First-principles data

| Formula | Symmetry | Method | Softest optical mode frequency at q = 0 (negative if unstable) [cm-1] |
|---|---|---|---|
| Mg-Au-In compound Mg4Au3In | R-3m | PET-OMAD-S (machine-learned potential) | 34.34 |